Computed values

[LAK on r2SCAN geometries] amorphous In-Ga-Zn oxide (In:Ga:Zn = 2:3:1), O atom (bonded to 2 In, 1 Ga and 1 Zn; 3.02 Å from the defect) at interstitial H (charge -1; as a hydroxyl; nearest metals Ga at 2.5 Å, In at 2.7 Å, Ga at 2.9 Å, In at 2.9 Å and Ga at 3.1 Å) (remark: such values missed their lab check; a learned potential made the glass; metals trap two of the electrons, and in HSE06 such forms are almost never as stable as charge +1): electric quadrupole coupling constant C_Q of the O-17 nucleus = -1.12 MHz
[r2SCAN meta-GGA] amorphous Ga-Zn oxide (Ga:Zn = 2:1), O atom (bonded to 2 Ga and 1 Zn; 3.11 Å from the defect) at an O vacancy holding one H (charge +1; as H on metal; the missing O was bonded to 3 Ga; nearest metals Ga at 1.6 Å, Ga at 2.7 Å, Ga at 3.2 Å, Ga at 3.4 Å and Zn at 3.4 Å) (remark: such values missed their lab check; a learned potential made the glass; the sign means little, as η is near 1): electric quadrupole coupling constant C_Q of the O-17 nucleus = -5.13 MHz, electric-field-gradient (EFG) asymmetry η = 0.96
[r2SCAN meta-GGA] amorphous mixed oxide of indium, gallium and zinc in the atomic proportions 2:1:2, O atom (bonded to 1 Ga and 2 Zn; 3.02 Å from the defect) at an O vacancy (charge +2; the missing O was bonded to 2 In and 1 Ga; nearest metals Ga at 2.0 Å, In at 2.4 Å, In at 2.4 Å, Zn at 3.1 Å and Ga at 3.3 Å) (remark: such values missed their lab check; a learned potential made the glass): electric quadrupole coupling constant C_Q of the O-17 nucleus = 1.60 MHz, electric-field-gradient (EFG) asymmetry η = 0.54
[HSE06 on r2SCAN geometries] amorphous indium gallium oxide with an atomic In:Ga ratio of 2:1, O atom (bonded to 2 In and 1 Ga at 1.82 to 2.35 Å), pristine, quenched model 8 (remark: such values missed their lab check; a learned potential made the glass): electric quadrupole coupling constant C_Q of the O-17 nucleus = -3.86 MHz
[HSE06 on r2SCAN geometries] amorphous gallium zinc oxide with an atomic Ga:Zn ratio of 5:1, O atom (bonded to 2 Ga and 1 Zn; 2.55 Å from the defect) at an O vacancy (charge 0; the missing O was bonded to 2 Ga and 1 Zn; nearest metals Ga at 1.2 Å, Ga at 1.6 Å, Zn at 2.5 Å, Ga at 3.1 Å and Ga at 3.3 Å) (remark: such values missed their lab check; a learned potential made the glass): electric quadrupole coupling constant C_Q of the O-17 nucleus = 5.11 MHz
[r2SCAN meta-GGA] amorphous In-Ga-Zn oxide (In:Ga:Zn = 1:4:1), O atom (bonded to 3 Ga at 1.87 to 1.89 Å), defect-free, quenched sample 8 (remark: such values missed their lab check; a learned potential made the glass): electric quadrupole coupling constant C_Q of the O-17 nucleus = 5.99 MHz, electric-field-gradient (EFG) asymmetry η = 0.09
[LAK on r2SCAN geometries] amorphous indium zinc oxide with an atomic In:Zn ratio of 1:2, O atom (bonded to 1 In and 3 Zn; 3.82 Å from the defect) at an O vacancy (charge +2; the missing O was bonded to 2 In and 2 Zn; nearest metals Zn at 2.2 Å, Zn at 2.7 Å, In at 2.8 Å, In at 3.0 Å and Zn at 3.1 Å) (remark: such values missed their lab check; a learned potential made the glass): electric quadrupole coupling constant C_Q of the O-17 nucleus = -1.31 MHz
[HSE06 on r2SCAN geometries] amorphous indium gallium oxide with an atomic In:Ga ratio of 1:2, O atom (bonded to 1 In and 2 Ga; 3.00 Å from the defect) at an O vacancy holding one H (charge +1; as H on metal; the missing O was bonded to 1 In and 2 Ga; nearest metals Ga at 1.9 Å, In at 2.2 Å, Ga at 2.3 Å, Ga at 3.1 Å and Ga at 3.7 Å) (remark: such values missed their lab check; a learned potential made the glass): electric quadrupole coupling constant C_Q of the O-17 nucleus = 6.09 MHz